According to TASK, C_O-H complex near the a-Al$_{2}$O$_{3}$/a-In$_{3}$GaZn$_{2}$O$_{8}$ interface (2.3 Å from interface 1 on the amorphous In$_{3}$GaZn$_{2}$O$_{8}$ side) (remark: one site in one model; shallow levels aren't counted; the passivant doesn't stay bonded at the defect; includes a wider rearrangement of the stack; its depth differs with its charge) has a stable charge state at the a-In$_{3}$GaZn$_{2}$O$_{8}$ VBM of 7 e and a stable defect charge for the Fermi level at the bottom of the conduction band of amorphous In$_{3}$GaZn$_{2}$O$_{8}$ of -1 e.

At the HISS level, substitutional N on an O site near the amorphous HfO$_{2}$/amorphous In$_{3}$GaZn$_{2}$O$_{8}$ interface (site with 2 Hf, 1 In and 1 Zn neighbors in amorphous HfO$_{2}$, 0.5 Å away from interface 1) (remark: one site in one model; shallow levels aren't counted; includes a wider rearrangement of the stack; a more oxidized form may be more stable) shows a stable charge state at the a-In$_{3}$GaZn$_{2}$O$_{8}$ VBM of 5 e and a stable defect charge for the Fermi level at the bottom of the conduction band of amorphous In$_{3}$GaZn$_{2}$O$_{8}$ of -1 e.